DFT results

According to DD-PBE0 on HSE06 geometries, the germanium vacancy in zinc-blende Si0.5Ge0.5 (an ordered alloy, charge -2, spin 1, about D2d symmetry, nucleus: Ge with 4 Si at 2.40 to 2.42 Å, 6.37 Å from the atom with the most spin, mean of 4 alike) (remark: a lower, rearranged state exists; the state is in doubt; the isotropic part lacks core polarization) has an isotropic ⁷³Ge hyperfine constant of -1.80 MHz and a b(⁷³Ge) (hyperfine tensor with A∥ = a + 2b) of -0.45 MHz.